| Crystal | Case | Method | Remark | Result |
|---|---|---|---|---|
| Ge dangling bond back-bonded to three O atoms near the GeO2/Ge(001) interface | 3.7 Å into the amorphous GeO2 from interface 2, total charge 0, reaction: Ge• + H2O → Ge-OH + H | LC-ωPBE | one path at one site in one model; the released atom ends up bonded, not free; not checked against measurements | E_TS relative to neutral DB + H2O(g) 1.58 eV; final-state energy, E_FS, with the bare neutral dangling bond and H2O in the gas phase as the energy zero -0.04 eV |
| In-Zn-O in the amorphous phase (In:Zn at. ratio 1:2) | Zn atom (bonded to 4 O; 2.34 Å from the defect) at an O vacancy (charge +2; the missing O was bonded to 1 In and 3 Zn; nearest metals Zn at 2.1 Å, Zn at 2.3 Å, In at 2.6 Å, Zn at 2.9 Å and Zn at 2.9 Å) | HSE06 on r2SCAN geometries | such values missed their lab check; a learned potential made the glass | ⁶⁷Zn C_Q 20.9 MHz |
| gaseous SeHBr | name: bromohydridoselenium | binary-encounter-Bethe (BEB) theory on G0W0 levels//ωB97X-D3(BJ) | not checked against measurements | electron energy at which the ionization cross section peaks 58 eV |
| pristine NiAl(110) | ordered monolayer of the carboxylic acid C12H22O2 (R-COOH → RCOO* + ½ H2, R = undec-10-enyl), 4.33 molecules/nm², 1 per cell | rev-vdW-DF2 | - | n(gauche) for the tail bonds 0 per cell; avg. no. of bonds to substrate 2 per molecule; average O(molecule)–Al(surface) bond distance 1.90 Å |
| vapor-phase HF addition to MoO2Cl2 producing MoO(OH)Cl2F | - | ωB97X-D3(BJ) | - | entropy change from separated reactants to the transition state on the singlet potential energy surface at 298 K and 1 bar -143.4 J/(mol K); change in zero-point energy on going from the free reactants to the singlet transition state 0.7 kJ mol⁻¹ |
| Ga-Zn-O in the amorphous phase (Ga:Zn at. ratio 2:1) | O atom (neighbours Ga at 1.83 Å (which has 4 O), Ga at 1.84 Å (5 O), Zn at 2.02 Å (4 O)), quenched structure 4, no defects, broadening of 1 eV, energy axis shifted so the ZnO peak matches experiment | r2SCAN with half a core hole | such values missed their lab check; a learned potential made the glass | photon energy at which the O K-edge absorption cross section first reaches 0.25 Mb 532.96 eV; normalized first moment of the O K-edge XAS spectrum over 528–548 eV 539.05 eV; energy of the 1st of 2 peaks in the oxygen K-edge X-ray absorption spectrum 537.0 eV; photon energy of O K-edge absorption peak 2 of 2 547.3 eV |
| H/Si(100)-(2×1) with H-Si-Si-H dimers | etch step (*Si)2(*SiH)SiF + HF(g) + H2O(g) → (*Si)2SiF2 + *SiH2 + H2O(g) (HF breaking the Si-Si dimer bond, with H2O as the proton's relay; doped with P; P in place of a subsurface Si, two bonds from the site), 1.18 nm² supercell | r2SCAN+rVV10 | not checked against measurements; a state is metallic, and so sensitive to the k-mesh | total adsorption energy of the two co-adsorbed reactants (negative for exothermic adsorption) -0.94 eV |
| bare rutile TiO2(110) | surface Ti atom (bonded to 5 O, and to F of the adsorbate; 1.2 Å below the adsorbate-free surface's top heavy atom; one of 2 alike) beside reacted MoF6 (split into F4MoO (with O from the slab, on O and Ti) and 2 × F (on Ti)), coverage 0.87 per nm² | r2SCAN ΔSCF on r2SCAN+rVV10 geometries | its lab check passed, but had no case like this; its calibration, in a metal, may not carry over; other products may be lower; less sure for a transition metal in a compound | Ti 2p3/2 core ionization energy (relative to the vacuum level of the surface with no adsorbate, calibrated using one experimental peak) 463.69 eV |